First-principles data

Crystal & Symmetry & Case & Theory & Density of states within about 0.2 eV of the Fermi energy [states/eV per atom] \\
\hline
NbMoN2 & Pmm2 & at the lattice parameters of WMoN2 & GGA-PBEsol & 0.380 \\